First-principles data

Within r²SCAN, Ag2Au5Al (space group Pbam) is found to have a mean Bader charge (Ag) of 0.25 e, a mean Bader charge (Au) of -0.48 e and a mean Bader charge (Al) of 1.92 e. K<sub>4</sub>IO<sub>6</sub> (space group R-3c) was studied in r²SCAN, where its mean Bader charge (K) equals 0.86 e, its mean Bader charge (I) equals 3.59 e and its mean Bader charge (O) equals -1.17 e.